{"compound": "In₄GaPAs₄ (11-20) surface", "space_group": "No. 160", "system": "4.2 Å film", "method": "GGA-PBEsol", "mean NN distance [Å]": 2.504, "film thickness t from the outermost nuclear positions [Å]": 2.824, "closest atom–atom distance [Å]": 2.319}
{"compound": "ordered W₀.₅Mo₀.₅N", "space_group": "No. 194", "method": "PET-OMAD-S (machine-learned potential)", "Voigt–Reuss–Hill shear modulus [GPa]": 210.1, "modulus of elasticity (Hill average) [GPa]": 528.0, "C11 [GPa]": 590.2, "C12 [GPa]": 217.7, "C13 [GPa]": 239.2, "C33 [GPa]": 694.5}
{"compound": "ordered FeSe₀.₅Te₀.₅", "space_group": "No. 99", "system": "two-dimensional crystal, 1 layer", "method": "DFT-LDA", "remark": "doubtful", "DOS within ~0.2 eV of E_F [states/eV per atom]": 0.922, "spin polarization around the Fermi energy [%]": 29.67}
{"compound": "GaVS₄ (110) surface", "space_group": "No. 63", "system": "11.3 Å film", "method": "GGA-PBEsol", "mean NN distance [Å]": 2.148, "film thickness t from the outermost nuclear positions [Å]": 9.912, "closest atom–atom distance [Å]": 2.042}
{"compound": "YP (001) surface", "space_group": "No. 225", "system": "11.2 Å film", "method": "GGA-PBE", "electron work function [eV]": 4.02}
{"compound": "CdZnO2", "space_group": "Pmc21", "system": "(010) surface, 18.2 Å film", "method": "DFT-LDA", "VBM depth below vacuum [eV]": 5.95}
{"compound": "Sr₆AlGaN₆", "space_group": "No. 174", "method": "GGA-PBE", "remark": "doubtful", "low-frequency dielectric constant": 15.8}
{"compound": "LiSrSb (010) surface", "space_group": "No. 62", "system": "4.7 Å film", "method": "GGA-PBEsol", "remark": "doubtful: it includes the strain energy of another functional's geometry", "surface energy γ [J m-2]": 0.73}
{"compound": "TiIrO4", "space_group": "Cmmm", "system": "(010) surface, 12.9 Å film", "method": "GGA-PBEsol", "mean NN distance [Å]": 1.938, "film thickness t from the outermost nuclear positions [Å]": 12.25, "closest atom–atom distance [Å]": 1.810}
{"compound": "ordered Ge₀.₅Si₀.₅O₂ (010) surface", "space_group": "No. 65", "system": "12.3 Å film", "method": "GGA-PBEsol", "electron affinity χ [eV]": 5.44}
{"compound": "NbP", "space_group": "I41md", "system": "(110) surface, 3.5 Å film", "method": "revPBE", "electron work function [eV]": 4.14}
{"compound": "Al₃NP₂ (11-20) surface", "space_group": "No. 156", "system": "7.2 Å film", "method": "PBE+D3(BJ)", "computed bandgap [eV]": 1.59}
{"compound": "MoCoAl₁₀", "space_group": "No. 148", "system": "zinc substituting for aluminum (next to 9 Al and 3 Co), 10% Zn", "method": "DFT-LDA", "DOS within ~0.4 eV of E_F [states/eV per atom]": 0.364}
{"compound": "Ba₂SrSn₃O₉", "space_group": "No. 164", "method": "GGA-PBE", "remark": "doubtful", "hole effective mass m_h* harmonically averaged over directions [m_0]": 1.007}
{"compound": "Sn2CGe", "space_group": "R3m", "method": "PBE+D3(BJ)", "DOS within ~0.2 eV of E_F [states/eV per atom]": 0.193, "mean magnitude of the group velocity on the Fermi surface [10⁵ m/s]": 4.326}
{"compound": "TiTaAl₄", "space_group": "No. 38", "system": "germanium substituting for aluminum (site 3 of 4), 1 in 24", "method": "DFT-LDA", "remark": "doubtful: it includes the strain energy of another functional's geometry", "energy of substitution [eV]": 0.34}